Computed values

short-circuited Au(111)/Hf$_{0.5}$Zr$_{0.5}$O$_{2}$(111)/Au(111) capacitor with the film in the ferroelectric Pca2_1 phase, 6 cation layers, ordered alloy, fcc Au strained to match the film, abrupt interfaces, single domain, polarization referenced to cubic fluorite, layers numbered along the polarization direction by r2SCAN+rVV10 (remark: not checked against measurements; the electrode is strained by up to 7.2%; an electrode reconstructed) => mean cation Bader charge in cation plane 1 2.64 e, mean cation Bader charge in cation plane 2 2.68 e, mean cation Bader charge in cation plane 3 2.68 e, mean cation Bader charge in cation plane 4 2.68 e, mean cation Bader charge in cation plane 5 2.68 e, mean cation Bader charge in cation plane 6 2.62 e